First-principles data

With DFT (r2SCAN), we obtain for Heusler SnNiRh2 a D_calc of 11.00 g/cm3 and an E_coh per atom of 4.97 eV per atom.
Calculations on FeF3 [P6322] with r²SCAN+U yield a D_calc of 3.98 g/cm3 and a formation energy ΔE_cp relative to the most competing phases of 18 meV per atom. When FeF3 (hexagonal) is measured, the density is 3.52 g/cm³.
Calculations on BaAl2O4 [P6322] with DFT (r2SCAN) yield a D_calc of 4.07 g/cm3, a formation energy ΔE_cp relative to the most competing phases of -20 meV per atom and an E_coh per atom of 6.26 eV per atom. As measured, BaAl2O4 (P63) has a density of 3.99 g/cm³.
With DFT (r2SCAN), we obtain for Sn3Fe4V2Ti3 [No. 164] a D_calc of 7.40 g/cm3, a formation energy ΔE_cp relative to the most competing phases of 114 meV per atom, an E_coh per atom of 4.45 eV per atom and a N(E_F) of 0.63 per eV per atom.
With DFT (r2SCAN), we obtain for Ni7O8 [Fm-3m] a D_calc of 6.36 g/cm3 and an E_coh per atom of 4.84 eV per atom.
Calculations on Fe2BaP2 [No. 139] with DFT (r2SCAN) yield a D_calc of 5.35 g/cm3, a formation energy ΔE_cp relative to the most competing phases of -122 meV per atom, an E_coh per atom of 4.44 eV per atom and a N(E_F) of 0.13 per eV per atom.
With r²SCAN+U, we obtain for Mn4PCl5 [No. 141] a D_calc of 3.32 g/cm3 and a formation energy ΔE_cp relative to the most competing phases of -25 meV per atom.
Calculations on Co3Ti [No. 225] with DFT (r2SCAN) yield a D_calc of 7.72 g/cm3, a formation energy ΔE_cp relative to the most competing phases of 55 meV per atom, an E_coh per atom of 4.87 eV per atom and a N(E_F) of 1.16 per eV per atom.
With DFT (r2SCAN), we obtain for CaSrF4 [No. 141] a D_calc of 3.82 g/cm3 and an E_coh per atom of 5.46 eV per atom.
Calculations on Ba3SiO5 [No. 140] with DFT (r2SCAN) yield a D_calc of 5.75 g/cm3, a formation energy ΔE_cp relative to the most competing phases of -5 meV per atom and an E_coh per atom of 5.93 eV per atom.
With DFT (r2SCAN), we obtain for MnFe6PtN2 [P4/mmm] a D_calc of 8.98 g/cm3, an E_coh per atom of 4.85 eV per atom and a N(E_F) of 0.521 per eV per atom.
With DFT-PBE, we obtain for Mn2CaSi2 [No. 139] a D_calc of 4.23 g/cm3, a formation energy ΔE_cp relative to the most competing phases of 25 meV per atom, an E_coh per atom of 4.17 eV per atom and a N(E_F) of 0.45 per eV per atom.
Calculations on TlRuMn2Te [No. 129] with DFT (r2SCAN) yield a D_calc of 8.50 g/cm3, a formation energy ΔE_cp relative to the most competing phases of 77 meV per atom, an E_coh per atom of 3.63 eV per atom and a N(E_F) of 0.50 per eV per atom.
Calculations on AlBa2F7 [No. 84] with DFT (r2SCAN) yield a D_calc of 4.27 g/cm3, a formation energy ΔE_cp relative to the most competing phases of 33 meV per atom and an E_coh per atom of 5.47 eV per atom.
Calculations on LiNbO3-type GaFeO3 [No. 161] with r²SCAN+U yield a D_calc of 5.81 g/cm3 and a formation energy ΔE_cp relative to the most competing phases of 28 meV per atom. Experimentally, GaFeO3 (phase not stated) has a density of 5.53 g/cm³ (Ga(2-x)Fe(x)O3 with x about 1, orthorhombic).
With r²SCAN+U, we obtain for FeBa2F6 [No. 139] a D_calc of 5.34 g/cm3 and a formation energy ΔE_cp relative to the most competing phases of 6 meV per atom.